{"formula": "(0001) surface of AlN with three fluorine atoms for every four outermost aluminum atoms", "case": "Cl atom (in Cl3Si; bonded to Si; Cl-Si 1.98 Å; one of 2 alike) of reacted SiCl4 (split into Cl3Si (on F) and Cl (on Al)), at a coverage of 1.00/nm²", "xc": "HSE06 ΔSCF on r2SCAN+rVV10 geometries", "remark": "not checked against measurements; the slab has an unscreened polarization field; other products may be lower", "core-level Cl 2p3/2 binding-energy shift (relative to Cl bonded to Si in gaseous SiCl4) [eV]": 0.13}